DFT results

## K2TlPO4 (space group Imm2, orthorhombic), (100) facet, 11.3 Å thick film
HSE06 hybrid DFT results
computed band gap Eg: 4.5 eV

## LaAl3Si (space group I4mm, tetragonal), neutral missing La atom (v_La), simulation box of 25 atoms
DFT (PBEsol) results
DOS within ~0.4 eV of EF: 0.460 states/eV per atom

## tetragonal PbTiO3 (space group P4mm), Ga substituting for Pb, 16.7% Ga
DFT (PBEsol) results
remark: doubtful: two programs disagree under PBEsol
maximum spin magnetic moment on a single atom: 0.367 Bohr magnetons

## Ag4In4Se5S3 (space group P1)
HSE06 hybrid DFT results
density: 5.325 g/cc
average nearest-neighbor distance ⟨dNN⟩: 2.538 Å
a-axis lattice constant: 6.929 Å
lattice parameter b: 7.280 Å
cell parameter along the c axis: 8.543 Å
avg. distance from S to its 4 NNs: 2.531 Å